GeN₄Sn₂ (I4̄2d, No. 122), pressure: 8 GPa
functional: PBE
relative volume change: -10.18 %